Calculated properties

compound; case; method; remark; net s spin on the atom (in its PAW sphere) [electrons]; net p spin on the atom (in its PAW sphere) [electrons]; net d spin on the atom (in its PAW sphere) [electrons]
amorphous InGaZnO4; "In atom (neighbours O at 2.11, 2.14, 2.17, 2.20 and 2.26 Å; nearest metal In at 3.22 Å; 4.85 Å from the defect) at an O vacancy (charge +1; the missing O was bonded to 2 In, 1 Ga and 1 Zn; nearest metals Ga at 1.7 Å, In at 2.4 Å, Zn at 2.6 Å, In at 2.8 Å and Zn at 3.2 Å)"; DFT-r2SCAN; "a learned potential made the glass; this form is never the stable one in HSE06"; 0.004; 0.001; 0.000